[r2SCAN meta-GGA] cubic AlSb (F4̄3m), coherent twin interface on the (111) plane, a rotation twin: expansion normal to the fault = 0.014 Å, step in an electron's potential energy across the fault (going towards the cation face) = 0.003 eV
[r2SCAN meta-GGA] the intrinsic stacking fault on (111) in a random zinc-blende Cd0.75Hg0.25Te alloy, without segregation: expansion normal to the fault = 0.019 Å